compound & space group & case & theory & remark & result & experiment \\
\hline
orthorhombic BaBr2 (100)/tetragonal SnO2 (100) junction & - & - & r2SCAN+rVV10 with HSE06 band edges & - & VBO (BaBr2 − SnO2) 1.48 eV; CBO (BaBr2 − SnO2) 3.82 eV & - \\
rock salt zinc oxide & Fm-3m & - & r2SCAN+rVV10 & - & ΔEf -1.59 eV per atom & ZnO (zincite, P63mc): formation enthalpy = -83.7 kcal/mol (298 K) \\
Pbcm CaNb2O4(010) on I4/mmm RbAgO(100), fit 2 & - & - & r2SCAN+rVV10 & - & separation work 0.927 J/m^2; minimum interfacial distance 2.23 Å; interface dipole (ID) 0.809 eV & - \\
PdS2 on MoSeS & - & - & r2SCAN+rVV10 with HSE06 band edges & this method failed a lab check: barrier for holes & VBO (MoSeS − PdS2) -0.0570 eV & - \\
V-Rh compound VRh2 & Pnma & - & r2SCAN meta-GGA & - & theoretical density 10.44 g/cm^3; E_hull (compound itself excluded from the hull) 8 meV per atom; cohesive energy 5.61 eV per atom; N(EF) 0.80 per eV per atom & - \\
hexagonal AuSn (0001)/tetragonal ZrO2 (100) stack, fit 4 & - & - & r2SCAN+rVV10 & this method failed a lab check: work of separation & separation work 0.836 J/m^2 & - \\
tetragonal SrGa4 (103) on tetragonal BaAl2Te4 (100) & - & - & r2SCAN+rVV10 with HSE06 band edges & this method failed a lab check: a barrier's change between two metals on one substrate & n-type Schottky barrier 0.343 eV; p-type Schottky barrier 1.67 eV & - \\
interface of Si1−xGex (x = 0.53125) with Si1−xGex (x = 0.59375), coherently strained to (001)-oriented Si0.25Ge0.75 & - & - & HSE06 + SOC & - & CBO (Si0.40625Ge0.59375 − Si0.46875Ge0.53125) 0.0619 eV; VBO (Si0.46875Ge0.53125 − Si0.40625Ge0.59375) -0.0388 eV; computed band gap Eg of Si0.46875Ge0.53125 0.836 eV; computed band gap Eg of Si0.40625Ge0.59375 0.860 eV & - \\
a-HfSiO4 with a Pd overlayer & - & - & r2SCAN meta-GGA & a learned potential made the glass & vacuum WF of the gate electrode with the dielectric removed 4.91 eV; unrelaxed W_sep 0.776 J/m^2 & - \\
double perovskite Ba2YSbO6 & - & start: r²SCAN & GW (G0W0@r2SCAN) & - & computed band gap 6.34 eV & - \\
interface of ZnxCd1−xSe (x = 0.3125) with Hg0.25Zn0.25Cd0.1875Mg0.3125S0.375Se0.625, coherently strained to (001)-oriented InP & - & - & HSE06 + SOC & - & CBO (Hg0.25Zn0.25Cd0.1875Mg0.3125S0.375Se0.625 − Zn0.3125Cd0.6875Se) 0.00672 eV; VBO (Zn0.3125Cd0.6875Se − Hg0.25Zn0.25Cd0.1875Mg0.3125S0.375Se0.625) 0.243 eV; computed band gap Eg of Zn0.3125Cd0.6875Se 1.56 eV; computed band gap Eg of Hg0.25Zn0.25Cd0.1875Mg0.3125S0.375Se0.625 1.81 eV & - \\
PtTeSe on PtSTe & - & - & r2SCAN+rVV10 with HSE06 band edges & - & CBO (PtTeSe − PtSTe) -0.523 eV & - \\
tetragonal CoPt (001)/cubic TiC (100) stack & - & - & r2SCAN+rVV10 & - & separation work 3.53 J/m^2; minimum interfacial distance 2.00 Å; junction contact potential -0.198 eV & - \\
tetragonal LaOF (100)/tetragonal CuInS2 (110) junction & - & - & r2SCAN+rVV10 with HSE06 band edges & - & VBO (LaOF − CuInS2) -2.58 eV; CBO (LaOF − CuInS2) 2.62 eV & - \\
Ir on GaSb(110) & - & - & r2SCAN meta-GGA & - & γ_int 0.797 J/m^2 & - \\
P213 CoSi(110) on Fddd TiSi2(010) & - & - & r2SCAN+rVV10 & - & separation work 2.93 J/m^2; minimum interfacial distance 2.18 Å; junction contact potential 0.637 eV & - \\
L12 VIr3 (110)/perovskite GdScO3 (100) stack & - & - & r2SCAN+rVV10 & - & minimum interfacial distance 1.81 Å; interface dipole (ID) 0.738 eV & - \\
orthorhombic CaB2O4 (001)/cuprite Cu2O (110) junction & - & - & r2SCAN+rVV10 with HSE06 band edges & - & VBO (CaB2O4 − Cu2O) -3.97 eV; CBO (CaB2O4 − Cu2O) 1.30 eV & - \\
P63/mmc La(0001) on Fm-3m Ba2MgWO6(111) & - & - & r2SCAN+rVV10 & this method failed a lab check: work of separation & separation work 1.62 J/m^2 & - \\
Im-3m Li(110) on R-3m PtCoO2(01-12) & - & - & r2SCAN+rVV10 & - & separation work 2.61 J/m^2; minimum interfacial distance 1.92 Å; junction contact potential -1.85 eV & - \\
rhombohedral KPrO2 (10-14)/tetragonal CuInS2 (110) stack & - & - & r2SCAN+rVV10 & - & separation work 0.702 J/m^2; minimum interfacial distance 2.05 Å; interface dipole (ID) -1.68 eV & - \\
I-42d CuAlS2(110) on Fd-3m Si(100), fit 4 & - & - & r2SCAN+rVV10 with HSE06 band edges & - & VBO (CuAlS2 − Si) -1.16 eV; CBO (CuAlS2 − Si) 0.858 eV & - \\
hexagonal GaS (0001)/trigonal SrZn2P2 (0001) junction & - & - & r2SCAN+rVV10 with HSE06 band edges & - & VBO (GaS − SrZn2P2) -1.45 eV; CBO (GaS − SrZn2P2) -0.620 eV & - \\
R-3c Ga2O3(10-11) on P213 OsSi(100) & - & - & r2SCAN+rVV10 & - & separation work 2.20 J/m^2; minimum interfacial distance 1.70 Å; interface dipole (ID) 0.618 eV & - \\